Computed values

When Cl₄K₂S (I4/mmm, #139) is calculated with r²SCAN, the softest optical mode frequency at q = 0 (negative if unstable) is 52.37 cm⁻¹.

We ran GGA-PBEsol on K2AcAlSe4 (P2/m) and found that its softest optical mode frequency at q = 0 (negative if unstable) is 47.19 cm⁻¹.

We ran HSE on GeSi3 (P-6m2) (on the lattice of SnSi3) and found that its softest optical mode frequency at q = 0 (negative if unstable) is 77.74 cm⁻¹.

We ran PET-OMat-S+D3(BJ) (machine-learned potential) on AsBaRb (P4/nmm, #129) and found that its softest optical mode frequency at q = 0 (negative if unstable) is 42.60 cm⁻¹, its average lattice thermal conductivity at 300 K is 1.508 W/(m K), its κL (⊥ c, 300 K) is 1.619 W/(m K), its c-axis component of the lattice thermal conductivity tensor at 300 K is 1.285 W/(m K) and its average lattice thermal conductivity of the isotopically pure crystal at 300 K is 1.510 W/(m K).